1. Zr2ZnSi2 [C2/m]: r2SCAN intraband plasma frequency 2.05 eV, Fermi velocity vF (rms) 3.27 ×10⁵ m/s, product of electrical resistivity ρ and carrier mean free path λ 44.7 ×10⁻¹⁶ Ω m², ħω_p,min 1.82 eV, maximum plasma frequency 2.18 eV, best-axis ρλ 41.5 ×10⁻¹⁶ Ω m²
2. vanadium chromium phosphide (VCrP₂) [Pmc2₁, No. 26]: r2SCAN intraband plasma frequency 0.71 eV, Fermi velocity vF (rms) 2.20 ×10⁵ m/s, product of electrical resistivity ρ and carrier mean free path λ 229 ×10⁻¹⁶ Ω m², ħω_p,min 0.62 eV, maximum plasma frequency 0.86 eV, best-axis ρλ 168 ×10⁻¹⁶ Ω m²